Task: estimate the r2SCAN-D4/SMD//B3LYP-D4 result for W–N bond cleavage in WO₂(OH)-NHWO₂OH (a cluster model of the oxidized tungsten nitride surface) by F⁻ in aqueous solution (3 additional explicit water molecules, 1 M etchant, pathway in which the metal first binds the incoming group) (remark: this method missed its lab check; includes the metal's uptake of water; the metal may hold too few waters; forms with a further bridge, which can be much lower, were left out).
Answer: G_rel of the reactant complex (RC) at 25 °C, with the infinitely separated reactants set to zero -67.3 kJ mol⁻¹, Gibbs free energy of the first transition state (W-F bond formation and H transfer) relative to the separated reactants at 25 °C -49.7 kJ mol⁻¹, Gibbs free energy of the intermediate (bond intact, new non-water ligand on the metal) relative to the separated reactants at 25 °C -94.8 kJ mol⁻¹, free energy of the second transition state (W–N bond breaking) relative to the isolated reactants at 25 °C -73.4 kJ mol⁻¹ and ΔG(separated reactants → product complex) at 25 °C -133.7 kJ mol⁻¹

Task: estimate the LC-ωPBE-D3(BJ)/SMD//B3LYP-D4 result for the aqueous cleavage of the In-Sb bond of In(OH)2(H2O)-SbH2 (a cluster model of InSb) by HBr (3 further explicit waters, etchant at 1 mol/L, its parts already together, a path on which the metal first binds the new group) (remark: this method missed its lab check; includes the metal's uptake of water; the metal may hold too few waters).
Answer: G_rel of the reactant complex (RC) at 25 °C, with the infinitely separated reactants set to zero -53.5 kJ mol⁻¹, Gibbs free energy of the first intermediate (bond intact, new non-water ligand on the metal) relative to the separated reactants at 25 °C -75.3 kJ mol⁻¹, ΔG‡(TS2, H transfer) measured from the separated reactants at 25 °C 41.8 kJ mol⁻¹, G_rel of intermediate 2 after coordination of a new non-water ligand to the metal and before bond cleavage (25 °C, reference: separated reactants) -7.8 kJ mol⁻¹, ΔG‡ for In-Sb bond cleavage via TS3 measured from the separated reactants at 25 °C 9.4 kJ mol⁻¹ and ΔG(separated reactants → product complex) at 25 °C -18.9 kJ mol⁻¹

Task: estimate the r2SCAN-D4/SMD//B3LYP-D4 result for Si–N bond cleavage in SiF₃-NHSi(OH)₃ (silicon nitride cluster model) via acid hydrolysis with aqueous H₃O⁺ (3 added explicit waters, c(etchant) = 1 mol/L, along the associative path) (remark: this method missed its lab check).
Answer: G_rel of the reactant complex (RC) at 25 °C, with the infinitely separated reactants set to zero 25.6 kJ mol⁻¹, free energy of the Si–O bond-forming transition state TS1 relative to the isolated reactants at 25 °C 49.9 kJ mol⁻¹, G_rel of the 1st intermediate (adduct, T = 25 °C, referenced to separated reactants) 38.7 kJ mol⁻¹, ΔG‡(TS2, H transfer) measured from the separated reactants at 25 °C 43.7 kJ mol⁻¹, Gibbs energy ΔG of the 2nd intermediate (addition complex) relative to the infinitely separated reactants at 25 °C 47.9 kJ mol⁻¹ and relative Gibbs energy of the third transition state (hydrogen transfer, 25 °C, separated reactants = 0) 42.0 kJ mol⁻¹

Task: estimate the ωB97M-V/SMD//B3LYP-D4 result for the aqueous cleavage of the Si-O bond of Si(CH3)2-O in the ring Si(CH3)2O(SiH2O)3 (a cluster model of a low-k organosilicate) by water (+3 explicit H2O, pure H2O, direct, no adduct) (remark: this method missed its lab check).
Answer: G_rel of the reactant complex (RC) at 25 °C, with the infinitely separated reactants set to zero 25.3 kJ mol⁻¹, ΔG_TS vs. isolated reactants (Si–O formation + Si–O scission + 4 H transfers, T = 25 °C) 130.7 kJ mol⁻¹ and ΔG(separated reactants → product complex) at 25 °C 31.9 kJ mol⁻¹

Task: estimate the r2SCAN-D4/SMD//B3LYP-D4 result for the aqueous cleavage of the Mo-O bond of MoO2(OH)-OMoO2OH (a cluster model of MoO3) by OH⁻ (no further explicit waters, etchant at 1 mol/L, hydrolysis) (remark: this method missed its lab check; includes the metal's uptake of water; the metal may hold too few waters; with so few waters the separated reactants lie too high, so the etchant seems too reactive; forms with a further bridge, which can be much lower, were left out).
Answer: G_rel of the reactant complex (RC) at 25 °C, with the infinitely separated reactants set to zero -155.1 kJ mol⁻¹, ΔG_TS relative to the free reactants for Mo–O bond scission at 25 °C -133.3 kJ mol⁻¹ and ΔG(separated reactants → product complex) at 25 °C -137.4 kJ mol⁻¹

Q: What does ωB97M-V/C-PCM//B3LYP-D4 give for water attack facilitated by NH₃(aq) on the SiN_x model cluster Si(NHSiH₃)F₂-NHSiH₃ with rupture of the Si–N bond (3 added explicit waters, c(etchant) = 1 mol/L, along the associative path) (remark: this method missed its lab check)?
A: The G_rel of the reactant complex (RC) at 25 °C, with the infinitely separated reactants set to zero is 33.3 kJ mol⁻¹, the Gibbs free energy of the first transition state (Si-O bond formation and H transfer) relative to the separated reactants at 25 °C is 42.4 kJ mol⁻¹, the G_rel of the 1st intermediate (adduct, T = 25 °C, referenced to separated reactants) is -13.4 kJ mol⁻¹, the ΔG‡(TS2, H transfer) measured from the separated reactants at 25 °C is 16.5 kJ mol⁻¹, the Gibbs energy ΔG of the 2nd intermediate (addition complex) relative to the infinitely separated reactants at 25 °C is 4.6 kJ mol⁻¹ and the Gibbs energy of the third reaction intermediate (adduct) minus the summed Gibbs energies of the individual reactants at 25 °C is 25.5 kJ mol⁻¹.

Q: What does LC-ωPBE-D3(BJ)/SMD//B3LYP-D4 give for the aqueous cleavage of the Si-N bond of SiH(OH)2-NHSiH3 (a cluster model of silicon nitride) by H2PO4⁻ (3 further explicit waters, etchant at 1 mol/L, associative path) (remark: this method missed its lab check)?
A: The G_rel of the reactant complex (RC) at 25 °C, with the infinitely separated reactants set to zero is 1.2 kJ mol⁻¹, the free energy of the Si–O bond-forming transition state TS1 relative to the isolated reactants at 25 °C is 54.8 kJ mol⁻¹, the G_rel of the intermediate (adduct, 25 °C, separated reactants as reference) is 3.7 kJ mol⁻¹ and the ΔG(separated reactants → product complex) at 25 °C is -26.3 kJ mol⁻¹.

Task: estimate the DLPNO-CCSD(T)/CBS//B3LYP-D4 plus ωB97M-V/SMD solvation result for H₃O⁺-mediated Si–O bond hydrolysis in Si(OSiH₃)(OH)₂–OSiH₃ (SiO₂ cluster model) in aqueous solution (+1 explicit H2O, [etchant] = 1 M, associative route) (remark: this method missed its lab check; with so few waters the separated reactants lie too high, so the etchant seems too reactive).
Answer: G_rel of the reactant complex (RC) at 25 °C, with the infinitely separated reactants set to zero 25.0 kJ mol⁻¹, G_rel of the intermediate (adduct, 25 °C, separated reactants as reference) 77.5 kJ mol⁻¹, G_rel of transition state 2 (H transfer and Si–O bond rupture, 25 °C, zero at the isolated reactants) 83.4 kJ mol⁻¹ and ΔG(separated reactants → product complex) at 25 °C 51.2 kJ mol⁻¹

Task: estimate the r2SCAN-D4/SMD//B3LYP-D4 result for the cleavage of the Si–O bond by HF in water for the Si(OH)₂F-OSi(OH)₃ cluster model of SiO₂ (no added explicit waters, c(etchant) = 1 mol dm⁻³, via an associative pathway) (remark: this method missed its lab check).
Answer: G_rel of the reactant complex (RC) at 25 °C, with the infinitely separated reactants set to zero -2.9 kJ mol⁻¹, Gibbs free energy of the first transition state (Si-F bond formation and H transfer) relative to the separated reactants at 25 °C 82.7 kJ mol⁻¹, G_rel of the intermediate (adduct, 25 °C, separated reactants as reference) -4.2 kJ mol⁻¹, G_rel of transition state 2 (H transfer and Si–O bond rupture, 25 °C, zero at the isolated reactants) 83.1 kJ mol⁻¹ and ΔG(separated reactants → product complex) at 25 °C -14.9 kJ mol⁻¹

Task: estimate the ωB97M-V/C-PCM//B3LYP-D4 result for the aqueous-phase HCl attack that cleaves the Zr–O bond of the Zr-silicate model cluster ZrF₃-OSi(OH)₃ (with 3 extra waters treated explicitly, 1 mol L⁻¹ preassembled etchant, metal first coordinates the incoming group) (remark: this method missed its lab check; includes the metal's uptake of water; the metal may hold too few waters; forms with a further bridge, which can be much lower, were left out).
Answer: G_rel of the reactant complex (RC) at 25 °C, with the infinitely separated reactants set to zero -97.9 kJ mol⁻¹, free energy of the Zr–Cl bond-forming transition state TS1 relative to the isolated reactants at 25 °C -60.5 kJ mol⁻¹, Gibbs free energy of the first intermediate (bond intact, new non-water ligand on the metal) relative to the separated reactants at 25 °C -93.7 kJ mol⁻¹, G_rel of intermediate 2 after coordination of a new non-water ligand to the metal and before bond cleavage (25 °C, reference: separated reactants) -102.5 kJ mol⁻¹, ΔG‡ for Zr-O bond cleavage via TS3 measured from the separated reactants at 25 °C -92.0 kJ mol⁻¹ and ΔG(separated reactants → product complex) at 25 °C -103.9 kJ mol⁻¹

Task: estimate the PBE0-D3(BJ)/SMD//B3LYP-D4 result for the aqueous cleavage of the Al-N bond of Al(OH)2(H2O)-NHAl(OH)2(H2O) (a cluster model of AlN) by H2SO4 (3 further explicit waters, etchant at 1 mol/L, its parts already together, a path on which the metal first binds the new group) (remark: this method missed its lab check; includes the metal's uptake of water; the metal may hold too few waters; forms with a further bridge, which can be much lower, were left out).
Answer: G_rel of the reactant complex (RC) at 25 °C, with the infinitely separated reactants set to zero -73.3 kJ mol⁻¹, free energy of the Al–O bond-forming transition state TS1 relative to the isolated reactants at 25 °C -25.7 kJ mol⁻¹, G_rel of transition state 2 (H transfer and Al–N bond rupture, 25 °C, zero at the isolated reactants) -20.7 kJ mol⁻¹ and ΔG(separated reactants → product complex) at 25 °C -118.7 kJ mol⁻¹

Q: What does ωB97M-V/C-PCM//B3LYP-D4 give for Si–Ge bond oxidation in SiH₂(GeH₃)-GeH₃ (SiGe cluster model) by aqueous H₂O₂ (multistep oxidation in 1 M etchant with 2 extra explicit solvent waters) (remark: this method missed its lab check)?
A: The G_rel of the reactant complex (RC) at 25 °C, with the infinitely separated reactants set to zero is 38.2 kJ mol⁻¹, the ΔG‡(TS1) relative to separated reactants (Si–O formation + 2 H transfers, 25 °C) is 122.7 kJ mol⁻¹, the G_rel of the intermediate (adduct, 25 °C, separated reactants as reference) is 124.4 kJ mol⁻¹, the relative free energy ΔG of transition state 2 (H transfer accompanying Ge–O formation and rupture of Si–Ge and O–O) at 25 °C with the separated reactants taken as zero is 135.3 kJ mol⁻¹ and the ΔG(separated reactants → product complex) at 25 °C is -388.4 kJ mol⁻¹.

Q: What does LC-ωPBE-D3(BJ)/SMD//B3LYP-D4 give for the aqueous cleavage of the Si-N bond of SiF3-N(SiH3)2 (a cluster model of silicon nitride) by F⁻ (no further explicit waters, etchant at 1 mol/L, associative path) (remark: this method missed its lab check; with so few waters the separated reactants lie too high, so the etchant seems too reactive)?
A: The G_rel of the reactant complex (RC) at 25 °C, with the infinitely separated reactants set to zero is 20.5 kJ mol⁻¹, the free energy of the Si–F bond-forming transition state TS1 relative to the isolated reactants at 25 °C is 27.3 kJ mol⁻¹, the G_rel of the intermediate (adduct, 25 °C, separated reactants as reference) is -108.8 kJ mol⁻¹ and the ΔG(separated reactants → product complex) at 25 °C is 69.4 kJ mol⁻¹.

Q: What does LC-ωPBE-D3(BJ)/SMD//B3LYP-D4 give for cleavage of Hf–O in Hf(OH)₃–OAl(OH)₂(H₂O) by HF and H₃O⁺ (aq.), doped or mixed HfO₂ cluster model (with 3 extra waters treated explicitly, 1 mol L⁻¹ preassembled etchant, metal first coordinates the incoming group) (remark: this method missed its lab check; includes the metal's uptake of water; the metal may hold too few waters; forms with a further bridge, which can be much lower, were left out)?
A: The G_rel of the reactant complex (RC) at 25 °C, with the infinitely separated reactants set to zero is -122.8 kJ mol⁻¹ and the free energy of the Hf–F bond-forming transition state TS1 relative to the isolated reactants at 25 °C is -71.7 kJ mol⁻¹.

Task: estimate the r2SCAN-D4/SMD//B3LYP-D4 result for the aqueous oxidation of the Si-H bond of Si(OH)-H on an edge of a ten-atom cage cut from silicon and capped with H, as on a (100) face (a cluster model of silicon) by peracetic acid with HF (3 additional explicit water molecules, 1 M preassociated etchant, stepwise oxidation) (remark: this method missed its lab check).
Answer: G_rel of the reactant complex (RC) at 25 °C, with the infinitely separated reactants set to zero 14.8 kJ mol⁻¹, ΔG‡(TS1) relative to separated reactants (Si–O formation + 2 H transfers, 25 °C) 49.8 kJ mol⁻¹, G_rel of the intermediate (adduct, 25 °C, separated reactants as reference) 38.4 kJ mol⁻¹, relative Gibbs free energy of transition state 2 vs. separated reactants, H–O bond forming, Si–H and O–O bonds breaking and 4 H transfers, at 25 °C 54.7 kJ mol⁻¹ and ΔG(separated reactants → product complex) at 25 °C -424.3 kJ mol⁻¹

Task: estimate the DLPNO-CCSD(T)/CBS//B3LYP-D4 plus ωB97M-V/SMD solvation result for the aqueous cleavage of the Si-C bond of SiF3-CH2F (a cluster model of a low-k film, as made or after a plasma) by acid hydrolysis with H3O⁺ (3 further explicit waters, etchant at 1 mol/L, associative path) (remark: this method missed its lab check; probably too high, as the hydronium must stay beside the bond).
Answer: G_rel of the reactant complex (RC) at 25 °C, with the infinitely separated reactants set to zero 37.5 kJ mol⁻¹, G_rel of the 1st intermediate (adduct, T = 25 °C, referenced to separated reactants) 48.8 kJ mol⁻¹, free energy at 25 °C of the second activated complex (2 hydrogen transfers) relative to the sum of the individual reactant free energies 64.3 kJ mol⁻¹, Gibbs energy ΔG of the 2nd intermediate (addition complex) relative to the infinitely separated reactants at 25 °C 60.6 kJ mol⁻¹, Gibbs energy of the third transition state relative to the separated reactants (Si-O forms, Si-C breaks and H transfer, 25 °C) 184.7 kJ/mol and ΔG(separated reactants → product complex) at 25 °C -70.7 kJ mol⁻¹

Q: What does PBE0-D3(BJ)/SMD//B3LYP-D4 give for Si–Ge bond oxidation in Si(GeH₃)₃-GeH₃ (SiGe cluster model) by aqueous H₂SO₅ (+3 explicit H2O, [preassociated etchant] = 1 M, one-step oxidation) (remark: this method missed its lab check)?
A: The G_rel of the reactant complex (RC) at 25 °C, with the infinitely separated reactants set to zero is 33.3 kJ mol⁻¹, the ΔG‡ (separated-reactant reference), Si-O and Ge-O formation with Si-Ge and O-O rupture and 2 H transfers, 25 °C is 118.9 kJ mol⁻¹ and the ΔG(separated reactants → product complex) at 25 °C is -374.8 kJ mol⁻¹.

Task: estimate the LC-ωPBE-D3(BJ)/SMD//B3LYP-D4 result for the solution-phase oxidation by ClO⁻ of the Ge–Si linkage in GeH(SiH₃)₂–SiH₃ (a cluster mimicking SiGe, with water as solvent) (multistep oxidation in 1 M etchant with 3 extra explicit solvent waters) (remark: this method missed its lab check).
Answer: G_rel of the reactant complex (RC) at 25 °C, with the infinitely separated reactants set to zero 41.4 kJ mol⁻¹, free energy of the Si–O bond-forming transition state TS1 relative to the isolated reactants at 25 °C 47.0 kJ mol⁻¹, Gibbs free energy of the intermediate (bond intact) relative to the separated reactants at 25 °C 48.3 kJ mol⁻¹, Gibbs energy of the second transition state relative to the separated reactants (Ge-O forms, Ge-Si breaks and O-Cl breaks, 25 °C) 70.9 kJ/mol and ΔG(separated reactants → product complex) at 25 °C -362.7 kJ mol⁻¹

Q: What does r2SCAN-D4/SMD//B3LYP-D4 give for the Si–N bond-breaking reaction in the etching of SiCN by aqueous OH⁻ with N(CH₃)₄⁺, modeled by the Si(CH₂SiH₃)(OH)₂-NHSiH₃ cluster (associative mechanism, 3 additional explicit waters, preformed etchant complex at 1 mol/L) (remark: this method missed its lab check)?
A: The G_rel of the reactant complex (RC) at 25 °C, with the infinitely separated reactants set to zero is -17.9 kJ mol⁻¹, the free energy of the Si–O bond-forming transition state TS1 relative to the isolated reactants at 25 °C is 41.9 kJ mol⁻¹, the G_rel of the 1st intermediate (adduct, T = 25 °C, referenced to separated reactants) is 23.2 kJ mol⁻¹, the ΔG‡(TS2, H transfer) measured from the separated reactants at 25 °C is 46.4 kJ mol⁻¹, the Gibbs energy ΔG of the 2nd intermediate (addition complex) relative to the infinitely separated reactants at 25 °C is 45.3 kJ mol⁻¹ and the ΔG‡ for Si-N bond cleavage via TS3 measured from the separated reactants at 25 °C is 48.0 kJ mol⁻¹.

Task: estimate the DLPNO-CCSD(T)/CBS//B3LYP-D4 plus ωB97M-V/SMD solvation result for the wet-chemical oxidation of the Si-H bond in a Si(SiH₃)₂F-H cluster representing silicon by aqueous ClO⁻ (multistep oxidation in 1 M etchant with 3 extra explicit solvent waters) (remark: this method missed its lab check).
Answer: G_rel of the reactant complex (RC) at 25 °C, with the infinitely separated reactants set to zero 28.7 kJ mol⁻¹, G_rel of the intermediate (adduct, 25 °C, separated reactants as reference) 2.9 kJ mol⁻¹, ΔG(TS2) relative to separated reactants at 25 °C, H–O forms, Si–H breaks and O–Cl breaks 49.2 kJ mol⁻¹ and ΔG(separated reactants → product complex) at 25 °C -397.3 kJ mol⁻¹

Task: estimate the PBE0-D3(BJ)/SMD//B3LYP-D4 result for H₃O⁺-mediated Ga–N bond hydrolysis in Ga(OH)₂(H₂O)–NH₂ (GaN cluster model) in aqueous solution (hydrolysis in 1 M etchant with 3 extra explicit solvent waters) (remark: this method missed its lab check; includes the metal's uptake of water; the metal may hold too few waters).
Answer: G_rel of the reactant complex (RC) at 25 °C, with the infinitely separated reactants set to zero -17.9 kJ mol⁻¹

Q: What does LC-ωPBE-D3(BJ)/SMD//B3LYP-D4 give for Ge–O scission in SiGe oxide by F⁻(aq) (cluster model: Ge(OH)₃-OSiH₃) (+1 explicit H2O, [etchant] = 1 M, associative route) (remark: this method missed its lab check; with so few waters the separated reactants lie too high, so the etchant seems too reactive)?
A: The G_rel of the reactant complex (RC) at 25 °C, with the infinitely separated reactants set to zero is -8.4 kJ mol⁻¹, the free energy of the Ge–F bond-forming transition state TS1 relative to the isolated reactants at 25 °C is 2.7 kJ mol⁻¹, the G_rel of the intermediate (adduct, 25 °C, separated reactants as reference) is -28.6 kJ mol⁻¹, the free energy of the second transition state (Ge–O bond breaking) relative to the isolated reactants at 25 °C is 32.5 kJ mol⁻¹ and the ΔG(separated reactants → product complex) at 25 °C is -15.0 kJ mol⁻¹.

Q: What does ωB97M-V/SMD//B3LYP-D4 give for the cleavage of the Al–P bond by HCl in water for the AlCl₂(H₂O)-PH₂ cluster model of AlP (with 3 extra waters treated explicitly, 1 mol L⁻¹ preassembled etchant, metal first coordinates the incoming group) (remark: this method missed its lab check; includes the metal's uptake of water; the metal may hold too few waters)?
A: The G_rel of the reactant complex (RC) at 25 °C, with the infinitely separated reactants set to zero is 4.9 kJ mol⁻¹, the ΔG‡ of the first step (H transfer) measured from the separated reactants at 25 °C is 22.5 kJ mol⁻¹, the ΔG_INT1 vs. separate reactants (bond unbroken, no new ligand other than H2O on the metal, 25 °C) is -99.3 kJ mol⁻¹, the relative free energy of TS2 at 25 °C (Al-Cl bond formation, separated reactants taken as zero) is -47.0 kJ mol⁻¹, the G_rel of intermediate 2 after coordination of a new non-water ligand to the metal and before bond cleavage (25 °C, reference: separated reactants) is -80.1 kJ mol⁻¹ and the ΔG‡ for Al-P bond cleavage via TS3 measured from the separated reactants at 25 °C is -79.7 kJ mol⁻¹.

Task: estimate the r2SCAN-D4/SMD//B3LYP-D4 result for the aqueous cleavage of the Si-N bond of Si(OSiH3)3-NHSiH3 (a cluster model of silicon oxynitride) by H3PO4 with H3O⁺ (3 further explicit waters, etchant at 1 mol/L, its parts already together, associative path) (remark: this method missed its lab check).
Answer: G_rel of the reactant complex (RC) at 25 °C, with the infinitely separated reactants set to zero 36.6 kJ mol⁻¹, free energy of the Si–O bond-forming transition state TS1 relative to the isolated reactants at 25 °C 46.3 kJ mol⁻¹, G_rel of the intermediate (adduct, 25 °C, separated reactants as reference) 15.2 kJ mol⁻¹, free energy of the second transition state (Si–N bond breaking) relative to the isolated reactants at 25 °C 26.7 kJ mol⁻¹ and ΔG(separated reactants → product complex) at 25 °C -36.0 kJ mol⁻¹